{"formula": "InGa3Al3Sb7", "sg": "R3m", "xc": "PET-OMAD-S (machine-learned potential)", "heat of formation [eV atom⁻¹]": -0.11}
{"formula": "B4NP2As", "sg": "Pmm2", "xc": "GFN1-xTB (tight binding)", "θD from elastic constants [K]": 886.9}
{"formula": "NaZnP", "sg": "P63/mmc", "xc": "DFT (PBEsol)", "θD from elastic constants [K]": 365.2}
{"formula": "ordered AlP₀.₅As₀.₅", "sg": "P2₁/m", "xc": "DFT (PBEsol)", "calculated minimum direct band gap [eV]": 0.394}